- Ba$_2$NdSbO$_6$ (R$\bar{3}$, rhombohedral), $\mathrm{Nd_{Ba}}$ center: r²SCAN with HSE06 band edges unpaired electron count excluding 4f shells at charge +1 0.00, unpaired electron count excluding 4f shells at charge 0 1, unpaired electron count excluding 4f shells at charge -1 0.00
- Sc$_2$TeO$_6$ (scandium tellurate) (P4$_2$/mnm, tetragonal), $\mathrm{Nd_{Sc}}$ center: r²SCAN with HSE06 band edges unpaired electron count excluding 4f shells at charge +1 1, unpaired electron count excluding 4f shells at charge 0 0.00, unpaired electron count excluding 4f shells at charge -2 0.00
- sulvanite Cu3NbS4 (P-43m), Tm on Cu's site: r²SCAN with HSE06 band edges unpaired electron count excluding 4f shells at charge +2 0.00, unpaired electron count excluding 4f shells at charge +1 1, unpaired electron count excluding 4f shells at charge 0 0.00, unpaired electron count excluding 4f shells at charge -1 1
- SrBiO$_2$Br (Cmcm, orthorhombic), $\mathrm{Tm_{Bi}}$ center: r²SCAN with HSE06 band edges unpaired electron count excluding 4f shells at charge +1 1, unpaired electron count excluding 4f shells at charge 0 0.00
- rock salt magnesium oxide, $\mathrm{Tm_{Mg}}$ center: r²SCAN with HSE06 band edges (remark: further charges may be stable) unpaired electron count excluding 4f shells at charge +1 0.00, unpaired electron count excluding 4f shells at charge 0 1
- alpha-quartz-type gallium arsenate (P3$_1$21, trigonal), $\mathrm{Er_{Ga}}$ center: r²SCAN with HSE06 band edges unpaired electron count excluding 4f shells at charge +1 1, unpaired electron count excluding 4f shells at charge 0 0.00
- Ag2BeGeSe4 (I-4), Ho on Ag's site, site 2c at 0 0.5 0.25: r²SCAN with HSE06 band edges (remark: further charges may be stable) unpaired electron count excluding 4f shells at charge +2 0.00, unpaired electron count excluding 4f shells at charge +1 1, unpaired electron count excluding 4f shells at charge 0 0.00
- Ca$_2$TiSnSi$_2$O$_{10}$ (P$\bar{1}$, triclinic), $\mathrm{Pr_{Ca}}$ center: r²SCAN with HSE06 band edges (remark: further charges may be stable) unpaired electron count excluding 4f shells at charge +1 0.00, unpaired electron count excluding 4f shells at charge 0 1